Simulation summary

| Formula | Space group | Method | Remark | Mixing energy relative to K2CN2 and K2SiN2 in the C2/m structure [meV per atom] |
|---|---|---|---|---|
| K4SiCN4 | C2/m | PBEsol+D3(BJ) | doubtful: the cell and its end members may not have kept one structure | 28.58 |